Calculated properties

When the reaction HI(g) → I(surface) + 1/2 H2(g) on I-adsorbed Si(111) (θ = 5.2 I/nm², clean starting surface: 2×2 with adatoms and rest atoms) (1.53 nm² cell) is calculated with r²SCAN+rVV10 (remark: this method missed its lab check on metals; a rebuilt layer, which a real surface needn't reach), the mean reaction energy (from zero up to this coverage) is -1.91 eV.
When the reaction Cl(g) → Cl(surface) on (11-20) face of 4H-SiC, initially bare, after uptake of 7.5 Cl per square nanometre (1.07 nm² cell) is calculated with r²SCAN+rVV10 (remark: this method missed its lab check on metals), the mean reaction energy (from zero up to this coverage) is -3.73 eV.
When the reaction Br(g) → Br(surface) on silver (111) surface, bare before adsorption, with 1.2 × 10¹⁴ Br atoms/cm² adsorbed (0.86 nm² cell) is calculated with RPBE//r²SCAN+rVV10 (remark: r2SCAN+rVV10 missed its lab check), the mean reaction energy (from zero up to this coverage) is -2.19 eV.
We ran RPBE//r²SCAN+rVV10 on the reaction Cl(g) → Cl(surface) on clean p(2×2)-reconstructed Ge(100) surface with asymmetric (buckled) dimers after uptake of 7.8 Cl atoms/nm² (1.28 nm² cell) (remark: r2SCAN+rVV10 missed its lab check on metals; a rebuilt layer, which a real surface needn't reach) and found that its mean reaction energy (from zero up to this coverage) is -2.80 eV.
When the reaction HF(g) → HF(surface, split or whole) on hydroxylated tetragonal SrTiO3(001) surface with SrO termination in reconstructed form, carrying OH that bridge two Sr and lattice OH, after 3.3 HF per nm² have adsorbed (1.21 nm² cell) is calculated with HSE06//r²SCAN+rVV10 (remark: not checked against measurements), the mean reaction energy (from zero up to this coverage) is -1.50 eV and the mean reaction energy (from 1.7 per nm² up to this coverage) is -1.41 eV.